DFT (r2SCAN) predicts that Ba<sub>3</sub>C<sub>3</sub>CoN<sub>3</sub> (P6<sub>3</sub>/m, No. 176) has a density of 4.43 g/cm³, an energy above competing phases of -145 meV/atom and a cohesive energy of 5.54 eV/atom.

linear response in PBEsol gives B<sub>2</sub>CPt<sub>2</sub>Th (I4/mmm, No. 139) an electron-phonon coupling λ of 0.85.

hybrid DFT (HSE06) predicts that TlNbOF4 (Pmna) has a calculated least direct gap of 4.40 eV and a calculated band gap with spin-orbit coupling of 4.06 eV.

hybrid DFT (HSE06) gives Ba<sub>2</sub>F<sub>6</sub>Zn (I4/mmm, No. 139) (remark: without LO-TO splitting) a highest zone-center phonon of 459 cm⁻¹.

r2SCAN+rVV10 gives AlNaO<sub>4</sub>Si (P2<sub>1</sub>/c, No. 14) (remark: without LO-TO splitting) a highest zone-center phonon of 1137 cm⁻¹.

DFT (r2SCAN) predicts that RhIr2Sn3 (Amm2) has a magnetic moment of 0.00 μB per atom.

DFT (r2SCAN) gives Ge<sub>2</sub>LaNaO<sub>6</sub> (Pmn2<sub>1</sub>, No. 31) a density of 6.29 g/cm³ and a cohesive energy of 5.30 eV/atom.

r2SCAN+U predicts that lead nickelate (R-3, No. 148) has a magnetic moment of 0.00 μB per atom.

r2SCAN+rVV10 predicts that rubidium dichloroiodide (P2<sub>1</sub>/c, No. 14) has an electron effective mass of 1.77 electron masses.

r2SCAN+rVV10 predicts that BaCd2Sb2 (P-3m1) has a hole mass in the heaviest direction of 0.46 mₑ, a holes' distance to the next band at their edge of 0.00 eV, an electrons' least distance to the next band, among the states near their edge of 0.76 eV, a holes' least distance to the next band, among the states near their edge of 0.00 eV, a mean mass of the heavier carrier of 0.29 mₑ and a contrast between the electrons' and the holes' directions of 5.3.

phonons alone in PBEsol, at 300 K gives CMg<sub>2</sub>Ti<sub>2</sub> (R-3m, No. 166) a mean free path of electrons at 300 K of 8.5 nm.

r2SCAN+rVV10 gives BaLa<sub>2</sub>S<sub>4</sub> (I-42d, No. 122) a static dielectric constant of 19.9.